LDA predicts that Cs3RbSb2F10 (Amm2) has an E_mix (ref. Rb2SbF5 and Cs2SbF5, both Cmcm) of -0.532 meV/atom.